Calculations on a surface Si atom (bonded to 4 Ni and Si, and to F of the adsorbate; 0.1 Å above the adsorbate-free surface's top heavy atom; one of 2 alike) beside reacted octafluorocyclobutane (split into C4F6 (with no bond to the surface) and 2 × F (on Si)) on bare Pnma-NiSi(010) (shortest cell edge along b) (coverage 0.89 per nm²) with r2SCAN+rVV10 (remark: the thin slab distorts; the surface is metastable, as it has a lower form; other products may be lower) yield a smallest bond length d(Si–Ni) of 2.26 angstrom, a maximum bond distance r_max(Si–Ni) of 2.44 angstrom, a Si–Si bond length of 2.48 angstrom and an interatomic distance of the Si-F bond (substrate to adsorbate) of 1.61 angstrom.